crystal, space group, case, method, remark, E_surf [J m-2], experiment
ScInAlN3, Imm2, "(010) surface, 8.9 Å film", MACE-MPA-0 (machine-learned potential), -, 0.85, -
cubic SrF2, Fm-3m, "(111) surface, 13.5 Å film", PET-OMat-S (machine-learned potential), -, 0.36, "surface energy = 0.42 J/m² (single crystal, (111) face, cleavage)"
Ni2SeS, P-6m2, "(11-20) surface, 7.1 Å film", RPBE, doubtful: it includes the strain energy of another functional's geometry, 0.11, -
Li2HCl (11-20), R-3m, 11.6 Å thin film, r2SCAN, -, 0.30, -
PdFe (11-20), R-3m, 6.8 Å thin film, PBE, -, 1.68, -
bronze-phase titanium dioxide (100), -, 17.3 Å thin film, LDA, -, 1.00, "TiO2 (rutile, P42/mnm): mean surface energy = 2.2 J/m² (anhydrous surface)"
Li3PS4, I-42m, "(100) surface, 5.5 Å film", PET-MAD-S 1.6 (machine-learned potential), -, 0.51, -
ThAgPO (100), P4/nmm, 4.0 Å thin film, MACE-MPA-0 (machine-learned potential), -, 0.96, -